Simulation summary

formula & theory & remark & result \\
\hline
the reaction CH3C(CH2)C(C)CH2* → CH2C(C)C(CH2)CH2* + H* on Ru(10-15) & rev-vdW-DF2 & - & C-H distance in the transition state (breaking bond) 1.55 Å; magnitude of the transition state's imaginary frequency (rigid slab) 931 cm-1; net Bader charge on the adsorbate in the transition state -0.89 e; zero-point correction to the forward barrier -0.15 eV \\
reaction WH2Cp2* + O* → WH2(cyclo[CCHCHCHCH])(Cp)* + OH* on W(110) & rev-vdW-DF2 & the barrier may be far too high, as the path may not begin at the reactant's lowest pose & C-H distance in the transition state (breaking bond) 1.62 Å; H-O distance in the transition state (forming bond) 1.16 Å; magnitude of the transition state's imaginary frequency (rigid slab) 1145 cm-1; net Bader charge on the adsorbate in the transition state -2.26 e; zero-point correction to the forward barrier -0.18 eV \\
the reaction HCOO* → CO2* + H* on Rh(211) & rev-vdW-DF2 & - & C-H distance in the transition state (breaking bond) 1.27 Å; magnitude of the transition state's imaginary frequency (rigid slab) 358 cm-1; net Bader charge on the adsorbate in the transition state -0.63 e; zero-point correction to the forward barrier -0.17 eV \\
CH3CHCH2* dissociation to CH3CHCH* + H* at the (111) surface of iridium & rev-vdW-DF2 & - & C-H distance in the transition state (breaking bond) 1.49 Å; magnitude of the transition state's imaginary frequency (rigid slab) 684 cm-1; net Bader charge on the adsorbate in the transition state -0.13 e; zero-point correction to the forward barrier -0.14 eV \\